Computed values

A sheet of ZrSe2 was studied in GLLB-SC, where its hole mass (harmonic mean over directions) equals 0.228 m_e. Within rev-vdW-DF2, an atomically thin sheet of orthorhombic tin selenide in #62 (1-layer-thick film) is found to have a hole mass (harmonic mean over directions) of 0.125 m_e. Ag4Ga4S6TeSe in P1 was studied in GGA-PBE, where its hole mass (harmonic mean over directions) equals 0.306 m_e and its energy of mixing from Ag2Ga2S3Se and Ag2Ga2S3Te in the C2 structure equals 2.311 meV/atom. HfZrGeSiO8 in I-4 was studied in GGA-PBEsol (remark: doubtful), where its hole mass (harmonic mean over directions) equals 1.458 m_e. Within r²SCAN, AlIn2PAs2 in #44 is found to have a hole mass (harmonic mean over directions) of 0.176 m_e. the sodium lithium zinc telluride NaLiZn3Te4 in #215 was studied in PW91, where its hole mass (harmonic mean over directions) equals 0.256 m_e. Within WC, TiZrHfGeO8 in #47 is found to have a hole mass (harmonic mean over directions) of 1.846 m_e. Within GGA-PBE, Nb2Sc2Sr3BaO12 in #99 (remark: doubtful) is found to have a hole mass (harmonic mean over directions) of 1.523 m_e. In2BrI in #38 was studied in DFT-LDA, where its hole mass (harmonic mean over directions) equals 0.200 m_e, its shear modulus (Hill average) equals 11.09 GPa, its Young's modulus (Hill average) equals 29.02 GPa, its Poisson's ratio (Hill average) equals 0.308 and its longitudinal speed of sound in a polycrystal equals 2.635 km/s. An atomically thin sheet of molybdite (molybdenum trioxide) (1-layer-thick film) was studied in GLLB-SC, where its hole mass (harmonic mean over directions) equals 1.357 m_e. Within PBE+D4, AgAuAs2O6 in C2/c is found to have a hole mass (harmonic mean over directions) of 2.778 m_e. Within r²SCAN, the silver aluminum indium telluride Ag2AlInTe4 in #5 is found to have a hole mass (harmonic mean over directions) of 0.257 m_e and an energy of mixing from AgInTe2 and AgAlTe2 in the I-42d structure of 0.331 meV/atom.